Calculated properties

## BeCo3Si4 [C2/m]
r²SCAN results
volume: 11.5 Å³/atom

## GeW2O6 [C2/c]
r2SCAN+U results
formation energy: -1.90 eV/atom

## HfScB4 [P6/mmm], spin-orbit: if heavy
Ziman's formula (on r2SCAN's electron-phonon coupling, with PBEsol's spin-orbit correction) results
rise of the phonon-limited resistivity with temperature at 300 K in r2SCAN, with any correction for spin-orbit coupling: 0.541 % per K

## Rb4Au3Br [P4/mmm]
full matrix elements in PBEsol, on HSE06's bands results
hole mobility from full matrix elements: 74 cm²/(V s)